Computed values

| crystal | space group | case | theory | remark | γ_surf [J m⁻²] |
|---|---|---|---|---|---|
| Zn2SnGeAs4 | I-4 | (132) surface | r2SCAN+rVV10 | may be polar | 0.93 |